Calculated properties

tetragonal RuTiSr2O6 (I4/m), biaxially strained by +0.8% in the (001) plane
functional: DFT (PBEsol)
remark: doubtful: the run may have ended in a false, metastable or unconverged electronic or spin state
shortest Sr nearest-neighbour distance: 2.750 Å
longest Sr–X distance (X = first-shell neighbor): 2.773 Å

SrAl6ZrO12 (C2)
functional: DFT (PBE)
shortest Sr nearest-neighbour distance: 2.389 Å
longest Sr–X distance (X = first-shell neighbor): 2.389 Å

monoclinic RuHfSr2O6 (C2/m)
functional: DFT (PBE)
shortest Sr nearest-neighbour distance: 2.580 Å
longest Sr–X distance (X = first-shell neighbor): 3.157 Å

Sr2RuNbO6 (C2/m)
functional: DFT (PBEsol)
shortest Sr nearest-neighbour distance: 2.584 Å
longest Sr–X distance (X = first-shell neighbor): 3.033 Å